Compound  Case  Theory  Remark  Result
zinc-blende ZnS(110) with 1 H2S per top Zn (⅓ dissociated into SH and H)  Hf atom (in Cl4Hf; bonded to 4 Cl, and to 2 S of the surface) of reacted HfCl4 (turned into Cl4H2HfS (with H2S from the slab, on S and Zn)), adsorbed at a surface density of 0.82 × 10¹⁴ per cm²  r²SCAN+rVV10  the surface is metastable, as it has a lower form; other products may be lower  d_min(Hf–Cl) 2.34 Å; maximum Hf–Cl bond length 2.54 Å; min. Hf-S bond length (to surface) 2.71 Å; maximum Hf–S bond distance to the substrate 2.73 Å; z coordinate relative to the highest non-hydrogen atom of the slab without adsorbate 1.8 Å
bare GaN (10-10) substrate  Hf atom (bonded to 4 Cl, and to 2 N of the surface) of intact adsorbed HfCl4, adsorbed at a surface density of 1.01 × 10¹⁴ per cm²  r²SCAN+rVV10  -  d_min(Hf–Cl) 2.58 Å; maximum Hf–Cl bond length 2.64 Å; adsorbate–surface Hf–N bond length 2.10 Å; z coordinate relative to the highest non-hydrogen atom of the slab without adsorbate 1.5 Å